Within LAK + Boltzmann transport with a constant mean free path, Rb3Au7 (space group No. 65) (structure optimized with r2SCAN, axes chosen so that b > c > a) (remark: the same calculation in r2SCAN missed its lab check; a component's sign depends on the scattering that is assumed; so anisotropic that a polycrystal's value can lie far from the mean) is found to have an ordinary Hall coefficient for B ∥ a and ωcτ ≪ 1 at 295 K (RH < 0 for electrons) of 3.73 ×10⁻¹⁰ m³/C, an ordinary Hall coefficient R0 at 295 K in a weak field parallel to b (negative for electron-like carriers) of -2.80 ×10⁻¹⁰ m³/C, a normal Hall coefficient at 295 K in a weak magnetic field parallel to c (negative for n-type conduction) of 2.36 ×10⁻¹⁰ m³/C and an ordinary RH at 295 K (low-field limit, directional average, negative if electron-like) of 1.10 ×10⁻¹⁰ m³/C.
Within LAK + Boltzmann transport with a constant mean free path, LaPd2Al3 (space group No. 191) (crystal structure from r2SCAN) (remark: the same calculation in r2SCAN missed its lab check) is found to have an ordinary Hall coefficient for B ∥ a and ωcτ ≪ 1 at 295 K (RH < 0 for electrons) of 0.086 ×10⁻¹⁰ m³/C, a normal Hall coefficient at 295 K in a weak magnetic field parallel to c (negative for n-type conduction) of 1.43 ×10⁻¹⁰ m³/C and an ordinary RH at 295 K (low-field limit, directional average, negative if electron-like) of 0.534 ×10⁻¹⁰ m³/C.
NbNiB (space group No. 63) (r²SCAN geometry, c < a < b setting) was studied in r²SCAN + Boltzmann transport with a constant mean free path (remark: this method missed its lab check; the mean Hall coefficient's sign depends on the scattering that is assumed; the bands' parts of the mean Hall coefficient nearly cancel, so unequal scattering could change even its sign; so anisotropic that a polycrystal's value can lie far from the mean), where its ordinary Hall coefficient for B ∥ a and ωcτ ≪ 1 at 295 K (RH < 0 for electrons) equals -1.19 ×10⁻¹⁰ m³/C, its ordinary Hall coefficient R0 at 295 K in a weak field parallel to b (negative for electron-like carriers) equals 3.35 ×10⁻¹⁰ m³/C, its normal Hall coefficient at 295 K in a weak magnetic field parallel to c (negative for n-type conduction) equals -2.00 ×10⁻¹⁰ m³/C and its ordinary RH at 295 K (low-field limit, directional average, negative if electron-like) equals 0.052 ×10⁻¹⁰ m³/C.
Within r²SCAN + SOC + Boltzmann transport with a constant relaxation time, LiPt2 (space group No. 227) (crystal structure from r2SCAN) (remark: the same calculation in r2SCAN missed its lab check on Hall coefficients for a constant mean free path) is found to have an initial slope dρ_H/dB of the ordinary Hall resistivity at 295 K (negative if electron-like) of 2.58 ×10⁻¹⁰ m³/C.
orthorhombic ruthenium diboride (structure optimized with r2SCAN, axes chosen so that b > c > a) was studied in LAK + Boltzmann transport with a constant mean free path (remark: the same calculation in r2SCAN missed its lab check; a component's sign depends on the scattering that is assumed), where its ordinary Hall coefficient for B ∥ a and ωcτ ≪ 1 at 295 K (RH < 0 for electrons) equals -2.60 ×10⁻¹⁰ m³/C, its ordinary Hall coefficient R0 at 295 K in a weak field parallel to b (negative for electron-like carriers) equals -0.145 ×10⁻¹⁰ m³/C, its normal Hall coefficient at 295 K in a weak magnetic field parallel to c (negative for n-type conduction) equals 4.47 ×10⁻¹⁰ m³/C and its ordinary RH at 295 K (low-field limit, directional average, negative if electron-like) equals 0.575 ×10⁻¹⁰ m³/C.
Li2MgTl (space group No. 225) was studied in PBEsol + Boltzmann transport with electron-phonon scattering (remark: the same calculation in r2SCAN missed its lab check on Hall coefficients for a constant mean free path), where its initial slope dρ_H/dB of the ordinary Hall resistivity at 295 K (negative if electron-like) equals 1.07 ×10⁻¹⁰ m³/C and its phonon-limited Hall mobility μH at 295 K equals 9.8 cm² V⁻¹ s⁻¹.
Within LAK + Boltzmann transport with a constant mean free path, YRu2P2 (space group I4/mmm) (r2SCAN structure) (remark: the same calculation in r2SCAN missed its lab check) is found to have an ordinary Hall coefficient for B ∥ a and ωcτ ≪ 1 at 295 K (RH < 0 for electrons) of 4.96 ×10⁻¹⁰ m³/C, a normal Hall coefficient at 295 K in a weak magnetic field parallel to c (negative for n-type conduction) of 2.72 ×10⁻¹⁰ m³/C and an ordinary RH at 295 K (low-field limit, directional average, negative if electron-like) of 4.21 ×10⁻¹⁰ m³/C.
Within HSE06 + Boltzmann transport with a constant mean free path, LiBaGe2 (space group No. 62) (r2SCAN-optimized geometry with lattice parameters b < a < c) (remark: the same calculation in r2SCAN missed its lab check; the mean Hall coefficient's sign depends on the scattering that is assumed; so anisotropic that a polycrystal's value can lie far from the mean) is found to have an ordinary Hall coefficient for B ∥ a and ωcτ ≪ 1 at 295 K (RH < 0 for electrons) of -4.78 ×10⁻¹⁰ m³/C, an ordinary Hall coefficient R0 at 295 K in a weak field parallel to b (negative for electron-like carriers) of -7.79 ×10⁻¹⁰ m³/C, a normal Hall coefficient at 295 K in a weak magnetic field parallel to c (negative for n-type conduction) of -0.212 ×10⁻¹⁰ m³/C and an ordinary RH at 295 K (low-field limit, directional average, negative if electron-like) of -4.26 ×10⁻¹⁰ m³/C.
Li2RhGa (space group No. 216) (crystal structure from r2SCAN) was studied in PBEsol + Boltzmann transport with a constant relaxation time (remark: the same calculation in r2SCAN missed its lab check on Hall coefficients for a constant mean free path; the mean Hall coefficient's sign depends on the scattering that is assumed), where its initial slope dρ_H/dB of the ordinary Hall resistivity at 295 K (negative if electron-like) equals 0.183 ×10⁻¹⁰ m³/C.
Within HSE06 + Boltzmann transport with a constant relaxation time, Pd5InAs (space group No. 123) (crystal structure from r2SCAN) (remark: the same calculation in r2SCAN missed its lab check on Hall coefficients for a constant mean free path; a component's sign depends on the scattering that is assumed) is found to have an ordinary Hall coefficient for B ∥ a and ωcτ ≪ 1 at 295 K (RH < 0 for electrons) of 2.93 ×10⁻¹⁰ m³/C, a normal Hall coefficient at 295 K in a weak magnetic field parallel to c (negative for n-type conduction) of 3.62 ×10⁻¹⁰ m³/C and an ordinary RH at 295 K (low-field limit, directional average, negative if electron-like) of 3.16 ×10⁻¹⁰ m³/C.
NaLuPd6O8 (space group Pm-3) (r2SCAN structure) was studied in LAK + Boltzmann transport with a constant mean free path (remark: the same calculation in r2SCAN missed its lab check; it has a gap, or nearly one, in some functional, so may be no metal), where its initial slope dρ_H/dB of the ordinary Hall resistivity at 295 K (negative if electron-like) equals 27.4 ×10⁻¹⁰ m³/C.
vulcanite CuTe (space group Pmmn) (r2SCAN structure, axes a < b < c) was studied in HSE06 + Boltzmann transport with a constant mean free path (remark: the same calculation in r2SCAN missed its lab check; without dispersion, so weakly bound layers or chains may lie too far apart; the lattice has imaginary phonons at 295 K in one or more functionals; so anisotropic that a polycrystal's value can lie far from the mean; numerically unsure, as it hardly conducts in one direction), where its ordinary Hall coefficient for B ∥ a and ωcτ ≪ 1 at 295 K (RH < 0 for electrons) equals -0.956 ×10⁻¹⁰ m³/C, its ordinary Hall coefficient R0 at 295 K in a weak field parallel to b (negative for electron-like carriers) equals -2.10 ×10⁻¹⁰ m³/C, its normal Hall coefficient at 295 K in a weak magnetic field parallel to c (negative for n-type conduction) equals 1.01 ×10⁻¹⁰ m³/C and its ordinary RH at 295 K (low-field limit, directional average, negative if electron-like) equals -0.683 ×10⁻¹⁰ m³/C.
Ba2Cu3P4 (space group No. 72) (r²SCAN geometry, c < a < b setting) was studied in r²SCAN + SOC + Boltzmann transport with a constant mean free path (remark: the same calculation in r2SCAN missed its lab check), where its ordinary Hall coefficient for B ∥ a and ωcτ ≪ 1 at 295 K (RH < 0 for electrons) equals 8.99 ×10⁻¹⁰ m³/C, its ordinary Hall coefficient R0 at 295 K in a weak field parallel to b (negative for electron-like carriers) equals 9.32 ×10⁻¹⁰ m³/C, its normal Hall coefficient at 295 K in a weak magnetic field parallel to c (negative for n-type conduction) equals 11.1 ×10⁻¹⁰ m³/C and its ordinary RH at 295 K (low-field limit, directional average, negative if electron-like) equals 9.80 ×10⁻¹⁰ m³/C.
Within r²SCAN + SOC + Boltzmann transport with a constant relaxation time, YPdIn (space group No. 189) (crystal structure from r2SCAN) (remark: the same calculation in r2SCAN missed its lab check on Hall coefficients for a constant mean free path; may not be converged; so anisotropic that a polycrystal's value can lie far from the mean) is found to have an ordinary Hall coefficient for B ∥ a and ωcτ ≪ 1 at 295 K (RH < 0 for electrons) of 1.97 ×10⁻¹⁰ m³/C, a normal Hall coefficient at 295 K in a weak magnetic field parallel to c (negative for n-type conduction) of 14.9 ×10⁻¹⁰ m³/C and an ordinary RH at 295 K (low-field limit, directional average, negative if electron-like) of 6.29 ×10⁻¹⁰ m³/C.
ordered Mg0.75Hg0.25 (space group No. 155) (crystal structure from r2SCAN) was studied in PBEsol + Boltzmann transport with a constant mean free path (remark: the same calculation in r2SCAN missed its lab check; the mean Hall coefficient's sign depends on the scattering that is assumed), where its ordinary Hall coefficient for B ∥ a and ωcτ ≪ 1 at 295 K (RH < 0 for electrons) equals 0.264 ×10⁻¹⁰ m³/C, its normal Hall coefficient at 295 K in a weak magnetic field parallel to c (negative for n-type conduction) equals -0.729 ×10⁻¹⁰ m³/C and its ordinary RH at 295 K (low-field limit, directional average, negative if electron-like) equals -0.067 ×10⁻¹⁰ m³/C.
bcc niobium (crystal structure from r2SCAN) was studied in r²SCAN + SOC + Boltzmann transport with a constant relaxation time (remark: the same calculation in r2SCAN missed its lab check on Hall coefficients for a constant mean free path), where its initial slope dρ_H/dB of the ordinary Hall resistivity at 295 K (negative if electron-like) equals 0.789 ×10⁻¹⁰ m³/C.
Y3Ru (space group No. 62) (r²SCAN geometry, c < a < b setting) was studied in r²SCAN + Boltzmann transport with a constant mean free path (remark: this method missed its lab check; the bands' parts of the mean Hall coefficient nearly cancel, so unequal scattering could change even its sign), where its ordinary Hall coefficient for B ∥ a and ωcτ ≪ 1 at 295 K (RH < 0 for electrons) equals -2.73 ×10⁻¹⁰ m³/C, its ordinary Hall coefficient R0 at 295 K in a weak field parallel to b (negative for electron-like carriers) equals -8.79 ×10⁻¹⁰ m³/C, its normal Hall coefficient at 295 K in a weak magnetic field parallel to c (negative for n-type conduction) equals 4.43 ×10⁻¹⁰ m³/C and its ordinary RH at 295 K (low-field limit, directional average, negative if electron-like) equals -2.36 ×10⁻¹⁰ m³/C.
Within HSE06 + Boltzmann transport with a constant relaxation time, Ti6Si2B (space group P-62m) (r2SCAN structure) (remark: the same calculation in r2SCAN missed its lab check on Hall coefficients for a constant mean free path; so anisotropic that a polycrystal's value can lie far from the mean) is found to have an ordinary Hall coefficient for B ∥ a and ωcτ ≪ 1 at 295 K (RH < 0 for electrons) of 1.68 ×10⁻¹⁰ m³/C, a normal Hall coefficient at 295 K in a weak magnetic field parallel to c (negative for n-type conduction) of 11.0 ×10⁻¹⁰ m³/C and an ordinary RH at 295 K (low-field limit, directional average, negative if electron-like) of 4.80 ×10⁻¹⁰ m³/C.
Within r²SCAN + Boltzmann transport with a constant mean free path, filled skutterudite LaOs4P12 (crystal structure from r2SCAN) (remark: this method missed its lab check) is found to have an initial slope dρ_H/dB of the ordinary Hall resistivity at 295 K (negative if electron-like) of 8.98 ×10⁻¹⁰ m³/C.
Within r²SCAN + Boltzmann transport with a constant mean free path, Li (space group Fm-3m) (r2SCAN structure) (remark: this method missed its lab check) is found to have an initial slope dρ_H/dB of the ordinary Hall resistivity at 295 K (negative if electron-like) of -1.23 ×10⁻¹⁰ m³/C.
titanium tin carbide MAX phase (crystal structure from r2SCAN) was studied in r²SCAN + SOC + Boltzmann transport with a constant relaxation time (remark: the same calculation in r2SCAN missed its lab check on Hall coefficients for a constant mean free path; so anisotropic that a polycrystal's value can lie far from the mean), where its ordinary Hall coefficient for B ∥ a and ωcτ ≪ 1 at 295 K (RH < 0 for electrons) equals -3.78 ×10⁻¹⁰ m³/C, its normal Hall coefficient at 295 K in a weak magnetic field parallel to c (negative for n-type conduction) equals -1.26 ×10⁻¹⁰ m³/C and its ordinary RH at 295 K (low-field limit, directional average, negative if electron-like) equals -2.94 ×10⁻¹⁰ m³/C.
beta-TiCu4 (r2SCAN-optimized geometry with lattice parameters b < a < c) was studied in HSE06 + Boltzmann transport with a constant mean free path (remark: the same calculation in r2SCAN missed its lab check; a component's sign depends on the scattering that is assumed), where its ordinary Hall coefficient for B ∥ a and ωcτ ≪ 1 at 295 K (RH < 0 for electrons) equals -1.87 ×10⁻¹⁰ m³/C, its ordinary Hall coefficient R0 at 295 K in a weak field parallel to b (negative for electron-like carriers) equals 1.31 ×10⁻¹⁰ m³/C, its normal Hall coefficient at 295 K in a weak magnetic field parallel to c (negative for n-type conduction) equals 1.64 ×10⁻¹⁰ m³/C and its ordinary RH at 295 K (low-field limit, directional average, negative if electron-like) equals 0.359 ×10⁻¹⁰ m³/C.
Within r²SCAN + SOC + Boltzmann transport with a constant relaxation time, Zr3Ga5 (space group Cmcm) (r2SCAN structure, axes b < a < c) (remark: the same calculation in r2SCAN missed its lab check on Hall coefficients for a constant mean free path) is found to have an ordinary Hall coefficient for B ∥ a and ωcτ ≪ 1 at 295 K (RH < 0 for electrons) of 6.68 ×10⁻¹⁰ m³/C, an ordinary Hall coefficient R0 at 295 K in a weak field parallel to b (negative for electron-like carriers) of 4.25 ×10⁻¹⁰ m³/C, a normal Hall coefficient at 295 K in a weak magnetic field parallel to c (negative for n-type conduction) of 3.81 ×10⁻¹⁰ m³/C and an ordinary RH at 295 K (low-field limit, directional average, negative if electron-like) of 4.91 ×10⁻¹⁰ m³/C.
SrIrIn2 (space group No. 63) (structure optimized with r2SCAN, axes chosen so that b > c > a) was studied in r²SCAN + Boltzmann transport with a constant mean free path (remark: this method missed its lab check; the mean Hall coefficient's sign depends on the scattering that is assumed; the bands' parts of the mean Hall coefficient nearly cancel, so unequal scattering could change even its sign; so anisotropic that a polycrystal's value can lie far from the mean), where its ordinary Hall coefficient for B ∥ a and ωcτ ≪ 1 at 295 K (RH < 0 for electrons) equals -5.61 ×10⁻¹⁰ m³/C, its ordinary Hall coefficient R0 at 295 K in a weak field parallel to b (negative for electron-like carriers) equals 0.722 ×10⁻¹⁰ m³/C, its normal Hall coefficient at 295 K in a weak magnetic field parallel to c (negative for n-type conduction) equals 2.31 ×10⁻¹⁰ m³/C and its ordinary RH at 295 K (low-field limit, directional average, negative if electron-like) equals -0.857 ×10⁻¹⁰ m³/C.